{"compound": "hydroxylated monoclinic HfO₂(-111) surface (2.3 terminal OH/nm², 2.3 bridging OH/nm²)", "system": "C atom (in C8H19HfO3; bonded to 3 H and C; one of 6 alike) of the adsorbed product of the step O-Hf(OtBu)3* + H2O → O-Hf(OH)(OtBu)2* + tBuOH (earlier: Hf(OtBu)4 binds at O-H and loses OtBu as tBuOH), coverage 0.76 per nm²", "method": "r2SCAN ΔSCF on r2SCAN+rVV10 geometries", "remark": "its lab check passed, but had no case like this; the product may have lower forms", "binding energy Eb of the carbon 1s level with respect to the vacuum level of the surface without adsorbates (calibrated to one measured line) [eV]": 290.32}
{"compound": "amorphous Al₂O₃ with 7.2 OH groups/nm²", "system": "C atom (in C12H33N4Zr; bonded to 3 H and C; C-C 1.52 Å; one of 3 alike) of reacted Zr(NEtMe)4 (turned into C12H33N4Zr (with H from the slab, on O)), coverage 0.45 per nm²", "method": "r2SCAN ΔSCF on r2SCAN+rVV10 geometries", "remark": "its lab check passed, but had no case like this; one small patch, and a learned potential made the glass; the surface is metastable, as it has a lower form; other products may be lower", "binding energy Eb of the carbon 1s level with respect to the vacuum level of the surface without adsorbates (calibrated to one measured line) [eV]": 290.26}
{"compound": "wurtzite ZnO(10-10) hydroxylated to 3.0 terminal and 3.0 bridging OH plus 3.0 adsorbed H₂O per nm²", "system": "C atom (in C2H5Zn; bonded to 3 H and C) of the adsorbed product of the step O-H* + ZnEt2 → O-ZnEt* + C2H6, coverage 0.75 per nm²", "method": "r2SCAN ΔSCF on r2SCAN+rVV10 geometries", "remark": "its lab check passed, but had no case like this; the product may have lower forms", "binding energy Eb of the carbon 1s level with respect to the vacuum level of the surface without adsorbates (calibrated to one measured line) [eV]": 289.40}
{"compound": "silanol-terminated SiO₂ (α-cristobalite, (101) face) with 4.9 single ≡Si–OH sites per nm²", "system": "C atom (in C3H9O2Si; bonded to 3 H and O; one of 2 alike) of the adsorbed product of the step O-H* + SiMe(OMe)3 → O-SiMe(OMe)2* + MeOH, coverage 0.61 per nm²", "method": "PBEsol ΔSCF on r2SCAN+rVV10 geometries", "remark": "its lab check passed, but had no case like this; the product may have lower forms", "binding energy Eb of the carbon 1s level with respect to the vacuum level of the surface without adsorbates (calibrated to one measured line) [eV]": 292.32}
{"compound": "hydroxylated (111) surface of bixbyite-type In₂O₃ with a bridging OH coverage of 3.4 nm⁻²", "system": "C atom (in C2H5O; bonded to 2 H, O and C) of the adsorbed product of the step OH* + EtOH → OEt* + H2O, coverage 0.56 per nm²", "method": "HSE06 ΔSCF on r2SCAN+rVV10 geometries", "remark": "the product may have lower forms", "binding energy Eb of the carbon 1s level with respect to the vacuum level of the surface without adsorbates (calibrated to one measured line) [eV]": 290.55}
{"compound": "β-Si3N4(0001) with 6.0 OH and 6.0 NH per nm²", "system": "C atom (bonded to 3 H and In; one of 3 alike) of intact adsorbed InMe3, coverage 0.67 per nm²", "method": "HSE06 ΔSCF on r2SCAN+rVV10 geometries", "remark": "its lab check passed, but had no case like this; the surface is metastable, as it has a lower form", "binding energy Eb of the carbon 1s level with respect to the vacuum level of the surface without adsorbates (calibrated to one measured line) [eV]": 288.79}
{"compound": "bare GaN(10-10) surface", "system": "C atom (bonded to 3 H and In; C-In 2.17 Å) of intact adsorbed InMe3, coverage 1.01 per nm²", "method": "HSE06 ΔSCF on r2SCAN+rVV10 geometries", "remark": "its lab check passed, but had no case like this; at best metastable, as a reacted form is lower", "binding energy Eb of the carbon 1s level with respect to the vacuum level of the surface without adsorbates (calibrated to one measured line) [eV]": 288.26}
{"compound": "clean monoclinic ZrO₂(-111) slab", "system": "C atom (in C4H9S; bonded to 2 H and 2 C; 2.5 Å above the adsorbate-free surface's top heavy atom) of reacted BuSH (split into C4H9S (on Zr) and H (on O)), coverage 0.75 per nm²", "method": "r2SCAN ΔSCF on r2SCAN+rVV10 geometries", "remark": "its lab check passed, but had no case like this; other products may be lower", "binding energy Eb of the carbon 1s level with respect to the vacuum level of the surface without adsorbates (calibrated to one measured line) [eV]": 289.83}